Computed values

[PBEsol on r2SCAN geometries] titanium silicide TiSi2 [#63], Be diffusion via vacancies, replacing silicon, paired with a silicon vacancy, axes a < c < b, rich limits from the pure elements or spontaneous vacancy formation, competing compounds not considered (remark: the same calculation in r2SCAN missed its lab check; diffusion in real samples may be far faster): activation energy for diffusion including vacancy formation in the titanium-rich limit = 1.31 eV, activation energy for diffusion including vacancy formation in the silicon-rich limit = 2.32 eV
[TASK on r2SCAN geometries] SiGe (F-43m) with Cd on 6.25% of the Si sites (1.5×10²¹ cm⁻³), ordered alloy, periodic array of neutral dopants, at the undoped r2SCAN lattice, no spin-orbit coupling (remark: the same calculation in HSE06 missed its lab check): calculated E_g(charged) − E_g(neutral) for the undoped host with as many holes in jellium = 0.070 eV, m*_opt (undoped host + jellium, same hole concentration) = 0.367 mₑ, unscreened free-carrier plasma energy of the dopant-free host under p-type jellium doping to the same carrier concentration = 3.32 eV
[r2SCAN+rVV10 + harmonic transition-state theory on rescaled r2SCAN geometries and vibrations] tantalum nitride TaN [#187], Ar diffusing interstitially, parallel to [001], the direction of highest diffusivity, at equilibrium Ar replaces one N and pushes it off its site (remark: not checked against measurements; the small cell strains the interstitial, raising its energy; a lower, broken-up form of the interstitial isn't counted; the small cell strains the saddle, raising its energy; a lower path may have been missed; most of the impurity would be trapped at vacancies, so a measured diffusivity would be lower; reaching this path from the most stable site may cost more): log10 diffusivity (m²/s, T = 100 °C) = -43.2, log10 diffusivity (m²/s, T = 400 °C) = -27.1, log10 diffusivity (m²/s, T = 800 °C) = -19.6, Arrhenius activation energy E_a of diffusion at 400 °C = 2.68 eV, log10 of the diffusion pre-exponential factor D_0 (m²/s) at 400 °C = -7.0
[RPBE//rev-vdW-DF2] PF3 adsorbate on a Mo/Si-terminated (110) slab of tetragonal MoSi2 (remark: the same calculation in rev-vdW-DF2 missed its lab check): chemisorption or physisorption energy (negative if bound) = -1.16 eV, ΔE_f (vs. HF(g), PH3(g), H2(g)) = -2.17 eV
[PBEsol] niobium at the coincidence-lattice interface of iridium (111) with the titanium-terminated (111) face of TiN, area per solute 1.02 nm², supercell with 16:13 surface cells, rotation angle 13.9°, in-plane strains in TiN of 0.8% and 0.8% (remark: the same calculation in r2SCAN missed its lab check; an idealized interface, with no sites tried inside the TiN; the conductor would break within itself first): effect of solute on work of separation, per solute atom, Rice-Wang (positive = cohesion-enhancing, negative = embrittling), TiN-side fracture surface carrying the solute = 3.76 eV
[PBEsol at r2SCAN's lattice] zircon (ZrSiO4), P_Si-La_Zr, charge 0, C2v symmetry, local vibrational mode: the only one (remark: its lab check passed, but had no case like this; may lie within the host's longitudinal optical band): harmonic vibrational frequency = 1105 cm⁻¹
[r2SCAN] amorphous In-Zn oxide (In:Zn = 2:1), In atom (bonded to 6 O; 3.47 Å from the defect) at interstitial H (charge -1; as H on metal; nearest metals In at 1.8 Å, In at 2.0 Å, Zn at 2.9 Å, Zn at 3.1 Å and In at 3.4 Å) (remark: such values missed their lab check, which had only other elements; a learned potential made the glass; usually not the lowest form at this charge; the sign means little, as η is near 1): ¹¹⁵In nuclear quadrupole coupling constant (C_Q) = -215 MHz, quadrupolar asymmetry = 0.99
[HSE06] zircon-type HfSiO4, Mn_Hf center, charge +2, spin 5/2, about Cs symmetry, nucleus: O with 1 Si at 1.72 Å and 1 Mn at 2.07 Å, 2.07 Å from the atom with the most spin: isotropic hyperfine interaction with the oxygen-17 nucleus = -28.7 MHz, anisotropic part b of the ¹⁷O hyperfine interaction (A∥ = a_iso + 2b) = 10.0 MHz, spin density integrated over the atom's Voronoi cell = 0.610 electrons, s-orbital spin population in the atom's PAW sphere = 0.021 electrons, site-projected net spin of p character (PAW sphere) = 0.519 electrons
[r2SCAN ΔSCF on HSE06 geometries] SiO2 on 4H-SiC(11-20), C atom (bonded to 1 C at 1.56 Å and 3 Si at 1.92 to 1.95 Å; 1.7 Å from the defect's centre; 5.5 Å into the 4H-SiC from the interface) at a Si vacancy (charge +1; spin moment 1 μB; 6.8 Å into the 4H-SiC from the interface) in a stack (remark: atoms' shifts narrowly missed their lab check; one small model of the interface; the mean of any spin-split line; atoms move off their sites): ΔBE(C 1s) vs. the interior average of defect-free 4H-SiC = 1.08 eV
[harmonic transition-state theory on RPBE//rev-vdW-DF2] Nb(CH3)3Cl2* → Nb(CH3)3Cl* + Cl* on NbSi2(10-12), Si-terminated, 3.3 N(CH3)2 nm⁻² precoverage, periodic surface cell of 1.53 square nanometres (remark: the layer rearranges into a higher form than its reference, and a lower one may exist; the surface itself rearranges; the search may have missed a lower arrangement of the layer; may be too fast, as any rise to the separated fragments isn't counted; the reactant is unbound in this method, so this means little): log10 k_f(200 °C) in s⁻¹ = 13.0, log10 k_f(300 °C) in s⁻¹ = 13.1, log10 k_f(400 °C) in s⁻¹ = 13.1
[LAK on r2SCAN geometries] amorphous oxide of Ga and Zn in the atomic ratio 1:1, O atom (bonded to 2 Ga and 2 Zn at 1.92 to 2.35 Å), sample 5, generated by quenching, no defect introduced (remark: such values missed their lab check; a learned potential made the glass): electric quadrupole coupling constant C_Q of the O-17 nucleus = -2.00 MHz
[r2SCAN] amorphous oxide of Ga and Zn in the atomic ratio 2:1, Ga atom (bonded to 4 O; 3.82 Å from the defect) at interstitial H (charge +1; as a hydroxyl; nearest metals Zn at 2.4 Å, Zn at 2.5 Å, Ga at 2.6 Å, Zn at 2.7 Å and Ga at 3.0 Å) (remark: such values missed their lab check; a learned potential made the glass; includes a lasting rearrangement of the glass): ⁷¹Ga C_Q = -12.9 MHz, quadrupolar asymmetry = 0.36